Compound	System	Functional	Remark	Vacancy-hop activation energy relative to Ru self-diffusion (migration barrier difference minus binding energy) [eV]
Zr on Ru's site in amorphous Ru50Ta50	mean over sites	r2SCAN	this method missed its lab check; a learned potential made the glass; some hops differ from the host atom's; only 2 sites gave a value; sites were chosen for an easy hop of the host's atom	-0.98
W on Ru's site in amorphous Ru50Ta50	mean over sites	RPBE on r2SCAN geometries	the same calculation in r2SCAN missed its lab check; a learned potential made the glass; some hops don't start from their lowest state; only 2 sites gave a value; sites were chosen for an easy hop of the host's atom	0.08
Ru-site Cu in amorphous Ru70Ta30	site-averaged	PBEsol on r2SCAN geometries	the same calculation in r2SCAN missed its lab check; a learned potential made the glass; sites were chosen for an easy hop of the host's atom	-0.21
Ru-site Mo in amorphous Ru50Ti50	site-averaged	r2SCAN	this method missed its lab check; a learned potential made the glass; sites were chosen for an easy hop of the host's atom	-0.02
Ru-site Au in amorphous Ru50Ta50	site-averaged	PBEsol on r2SCAN geometries	the same calculation in r2SCAN missed its lab check; a learned potential made the glass; only 1 site gave a value; sites were chosen for an easy hop of the host's atom	-0.50
Ru-site Mo in amorphous Ru70Ta30	site-averaged	r2SCAN	this method missed its lab check; a learned potential made the glass; some hops differ from the host atom's; sites were chosen for an easy hop of the host's atom	-0.35
Ru-site Si in amorphous Ru70Ta30	site-averaged	r2SCAN	this method missed its lab check; a learned potential made the glass; sites were chosen for an easy hop of the host's atom	-0.24
Ru-site Y in amorphous Ru50Ta50	site-averaged	PBEsol on r2SCAN geometries	the same calculation in r2SCAN missed its lab check; a learned potential made the glass; some hops end in hardly any well; only 2 sites gave a value; sites were chosen for an easy hop of the host's atom	-1.67
Ru-site W in amorphous Ru70Ta30	site-averaged	PBEsol on r2SCAN geometries	the same calculation in r2SCAN missed its lab check; a learned potential made the glass; some hops don't start from their lowest state; sites were chosen for an easy hop of the host's atom	-0.30
Ru-site Re in amorphous Ru50Ta50	site-averaged	RPBE on r2SCAN geometries	the same calculation in r2SCAN missed its lab check; a learned potential made the glass; only 2 sites gave a value; sites were chosen for an easy hop of the host's atom	0.20
Ru-site Pd in amorphous Ru50Ta50	site-averaged	RPBE on r2SCAN geometries	the same calculation in r2SCAN missed its lab check; a learned potential made the glass; only 2 sites gave a value; sites were chosen for an easy hop of the host's atom	-0.27
Al on Ru's site in amorphous Ru70Ta30	mean over sites	RPBE on r2SCAN geometries	the same calculation in r2SCAN missed its lab check; a learned potential made the glass; sites were chosen for an easy hop of the host's atom	-0.36